| Compound | Symmetry | System | Method | Remark | Result |
|---|---|---|---|---|---|
| clean W(110) surface | - | HfCl4 adsorbed on a full inhibitor layer of bis(dimethylamino)dimethylsilane (bound by SiMe2(NMe2)2 → SiC4H12N* + C2H6N*; 1.3 per nm²), less one molecule per cell,, simulation cell cross-section 1.48 nm² | rev-vdW-DF2//r²SCAN+rVV10 | not checked against measurements | molecular adsorption energy (negative if bound) -2.58 eV |
| Mo(NH2)F5* → MoF5* + NH2* on the Mo/N-terminated β-Mo2N(001) surface | - | - | optB88-vdW//rev-vdW-DF2 | the same calculation in rev-vdW-DF2 missed its lab check | ETS − EIS, with the adsorbed reactant as initial state 0.32 eV |
| InGaZnO4 | P2/m | substitutional Si impurity at the Ga site adjacent to the O self-interstitial, Ga and Zn ordered in rows, charge +1, C1 but nearly Cs symmetry, atom: the defect's Si, with 5 O as neighbours | r²SCAN | - | Einstein wavenumber ν̃_E in the stiffest direction with the remaining atoms held fixed 600 cm⁻¹; single-atom vibrational frequency along the axis of intermediate stiffness with all other atoms frozen 598 cm⁻¹; Einstein wavenumber along the softest principal axis (all other atoms fixed) 514 cm⁻¹ |
| monoclinic HfO2 | P2_1/c | substitutional Rh impurity at the Hf site, μ_tot(q = -2) = 1 μB, μ_tot(q = -3) = 0 μB, q = -3 in a metastable atomic configuration | DD-r²SCAN | a lower electronic state was found; such values missed their lab check | E_rel (q = -2, from the q = -3 geometry) 2.15 eV; E_rel (q = -3, from the q = -2 geometry) 1.83 eV |